First-principles data

gaseous GaF3, name: gallium trifluoride
functional: binary-encounter-Bethe (BEB) theory on Hartree-Fock orbitals with an ωB97M-V threshold
remark: not checked against measurements; its ionization threshold is unsure
electron-impact TICS at 200 eV: 5.16 Å²
electron-impact TICS at 500 eV: 3.63 Å²
electron-impact TICS at 1000 eV: 2.40 Å²

gaseous RhF4, name: rhodium tetrafluoride
functional: binary-encounter-Bethe (BEB) theory on Hartree-Fock orbitals with an ωB97M-V threshold
remark: not checked against measurements; Hartree-Fock's electronic state may differ from DFT's
electron-impact TICS at 200 eV: 6.75 Å²
electron-impact TICS at 500 eV: 4.62 Å²
electron-impact TICS at 1000 eV: 2.98 Å²

gaseous GaFCl2, name: dichlorofluorogallium
functional: binary-encounter-Bethe (BEB) theory on Hartree-Fock orbitals with an ωB97M-V threshold
remark: not checked against measurements
electron-impact TICS at 200 eV: 7.44 Å²
electron-impact TICS at 500 eV: 4.66 Å²
electron-impact TICS at 1000 eV: 2.93 Å²

gaseous GeHFCl2, name: dichlorofluorogermane
functional: binary-encounter-Bethe (BEB) theory on Hartree-Fock orbitals with an ωB97M-V threshold
remark: not checked against measurements
electron-impact TICS at 200 eV: 7.58 Å²
electron-impact TICS at 500 eV: 4.49 Å²
electron-impact TICS at 1000 eV: 2.73 Å²

gaseous HOF, name: hypofluorous acid
functional: binary-encounter-Bethe (BEB) theory on Hartree-Fock orbitals with an ωB97M-V threshold
remark: not checked against measurements
electron-impact TICS at 200 eV: 2.75 Å²
electron-impact TICS at 500 eV: 1.82 Å²
electron-impact TICS at 1000 eV: 1.16 Å²

gaseous BF3(NCMe), name: (acetonitrile)trifluoroboron
functional: binary-encounter-Bethe (BEB) theory on Hartree-Fock orbitals with an ωB97M-V threshold
remark: not checked against measurements; its ionization threshold is unsure
electron-impact TICS at 200 eV: 8.59 Å²
electron-impact TICS at 500 eV: 5.52 Å²
electron-impact TICS at 1000 eV: 3.47 Å²

gaseous ScF3, name: scandium trifluoride
functional: binary-encounter-Bethe (BEB) theory on Hartree-Fock orbitals with an ωB97M-V threshold
remark: not checked against measurements; Hartree-Fock's electronic state may differ from DFT's
electron-impact TICS at 200 eV: 5.37 Å²
electron-impact TICS at 500 eV: 3.62 Å²
electron-impact TICS at 1000 eV: 2.32 Å²

gaseous GeF4(OH2), name: aquatetrafluorogermanium
functional: binary-encounter-Bethe (BEB) theory on Hartree-Fock orbitals with an ωB97M-V threshold
remark: not checked against measurements
electron-impact TICS at 200 eV: 7.46 Å²
electron-impact TICS at 500 eV: 4.96 Å²
electron-impact TICS at 1000 eV: 3.17 Å²

gaseous CrO2F2, name: difluorodioxochromium
functional: binary-encounter-Bethe (BEB) theory on Hartree-Fock orbitals with an ωB97M-V threshold
remark: not checked against measurements; its ionization threshold is unsure; Hartree-Fock's electronic state may differ from DFT's
electron-impact TICS at 200 eV: 6.31 Å²
electron-impact TICS at 500 eV: 4.26 Å²
electron-impact TICS at 1000 eV: 2.74 Å²